DFT results

## Pd1 Ru1 Sr2 Zn1 in Imm2, no. 44
MACE-MPA-0 (machine-learned potential) results
formation energy: -0.21 eV per atom

## Ir6LiAl5 in Cmmm
GGA-PBEsol results
formation energy: -0.88 eV per atom

## Fe2Ni9Pb in P4/mmm
DFT-LDA results
remark: doubtful: it includes the strain energy of another functional's geometry
formation energy: 0.04 eV per atom

## MgScPdNi in F-43m
PET-OMat-S (machine-learned potential) results
formation energy: -0.57 eV per atom

## TiPdNi2Ge2 in P4mm
r²SCAN results
formation energy: -0.46 eV per atom

## C10H8Br2I2N2Pd in P-1, no. 2
r2SCAN+rVV10 results
remark: doubtful: it includes the strain energy of another functional's geometry
formation energy: -0.10 eV per atom

## Cu2 Hg1 O3 in C2/m, no. 12
MACE-MPA-0 (machine-learned potential) results
formation energy: -0.44 eV per atom

## Pd1 Sr3 in P6_322, no. 182
r2SCAN+rVV10 results
formation energy: -0.34 eV per atom

## Ba1 Cu3 O4 in Cmmm, no. 65
r²SCAN results
remark: doubtful: it includes the strain energy of another functional's geometry
formation energy: -1.29 eV per atom

## Mg3 Ni4 Sr2 Zn3 in P2/m, no. 10
GGA-PBEsol results
formation energy: -0.14 eV per atom

## Al1 Ga2 In1 Sb4 in I-4, no. 82
MACE-MPA-0 (machine-learned potential) results
formation energy: -0.15 eV per atom

## Y2Os2CGe2 in C2/m
DFT-LDA results
remark: doubtful: it includes the strain energy of another functional's geometry
formation energy: -0.62 eV per atom

## ordered Mg0.5Zn0.5Se in I-42d, no. 122
MS-B86bl results
formation energy: -0.95 eV per atom

## Ca1 In1 La1 Sn1 in Amm2, no. 38
DFT-LDA results
formation energy: -0.68 eV per atom

## Pt3S4 in C2/m
rev-vdW-DF2 results
formation energy: -0.25 eV per atom

## calcium silicofluoride in R-3, no. 148
DFT-LDA results
formation energy: -3.81 eV per atom
expt.: CaSiF6 (tetragonal): formation enthalpy = -2824 kJ/mol (298.15 K)

## Co5 Nb3 Ti2 in P4/mmm, no. 123
RPA@r2SCAN results
formation energy: -0.15 eV per atom

## Al7 P4 Sb3 in R3m, no. 160
optB88-vdW results
formation energy: -0.46 eV per atom

## Cu2HgSnS4 in Ama2
SCAN+rVV10 results
remark: doubtful: it includes the strain energy of another functional's geometry
formation energy: -0.32 eV per atom

## Ge1 In1 Te2 in Imma, no. 74
PET-MAD-S 1.6 (machine-learned potential) results
formation energy: -0.20 eV per atom

## Mg2 Nb1 O6 Sc1 in Fm-3m, no. 225
WC results
remark: doubtful: it includes the strain energy of another functional's geometry
formation energy: -2.55 eV per atom

## Pd3 Pt5 in R-3m, no. 166
SevenNet-0 (machine-learned potential) results
formation energy: -0.04 eV per atom

## Fe2RuB3 in R32
RPA@r2SCAN results
formation energy: -0.10 eV per atom

## Al3 O2 S1 Y9 in P-3m1, no. 164
HSE results
formation energy: -1.24 eV per atom

## Sc2Ti2BiSb in Cmcm
GGA-PBEsol results
formation energy: -0.61 eV per atom

## LiBaOH in P4/nmm
MACE-MPA-0 (machine-learned potential) results
formation energy: -1.54 eV per atom

## Hf1 Nb1 Pt2 S8 in P2/m, no. 10
r2SCAN+D3(BJ) results
remark: doubtful: it includes the strain energy of another functional's geometry
formation energy: -0.91 eV per atom

## MnIrCoAl in P4/nmm
rVV10 results
formation energy: -0.40 eV per atom

## In1 Nb2 Sn3 in Fdd2, no. 43
GGA-PBEsol results
formation energy: -0.14 eV per atom

## Pd1 Rh1 in I4_1/amd, no. 141
optPBE-vdW results
formation energy: 0.09 eV per atom

## Fe8 Mn1 Ni1 Pd2 in Pmm2, no. 25
GGA-PBEsol results
remark: doubtful
formation energy: 0.06 eV per atom

## Si2BGe in C2/m
LAK results
remark: doubtful: it includes the strain energy of another functional's geometry
formation energy: 1.01 eV per atom